Calculated properties

- trigonal ordered Sn0.75Si0.75Ge0.5C [P3m1]: r2SCAN+rVV10 energy of formation 0.46 eV per atom
- C3ClN [P21/m]: LDA (remark: doubtful: it includes the strain energy of another functional's geometry) energy of formation 0.72 eV per atom
- orthorhombic Au-Pd-Sn-Bi compound Au2Pd2SnBi [Cmcm]: PET-OMat-S (machine-learned potential) energy of formation -0.23 eV per atom
- rhombohedral ordered TlO3Br0.5Cl0.5 [R3m]: HSE06 energy of formation -0.18 eV per atom
- trigonal Bi4As2O3 [P-3m1]: rVV10 energy of formation -0.52 eV per atom
- orthorhombic Mn-Pt compound Mn5Pt [Cmmm]: PBEsol energy of formation -0.12 eV per atom
- hexagonal Fe-Rh compound FeRh3 [P63/mmc]: TM (remark: not the ground state; doubtful: it includes the strain energy of another functional's geometry) energy of formation -0.03 eV per atom
- tetragonal Ti-Ni compound TiNi [P4/nmm]: LDA energy of formation -0.34 eV per atom [experiment: TiNi (phase not stated): formation enthalpy = -66.53 kJ/mol, or -0.3448 eV/atom (298 K)]
- tetragonal SnAgBaNaS4 [I-4]: PBEsol energy of formation -1.00 eV per atom
- cubic Cs2UBr6 (cesium uranium bromide) [Fm-3m]: TM (remark: doubtful: it includes the strain energy of another functional's geometry) energy of formation -1.82 eV per atom
- trigonal In5SbSe9 [P31m]: SCAN+rVV10 energy of formation -0.55 eV per atom
- LiNaBi2Se4 [P2/m]: PET-MAD-S 1.6 (machine-learned potential) energy of formation -0.83 eV per atom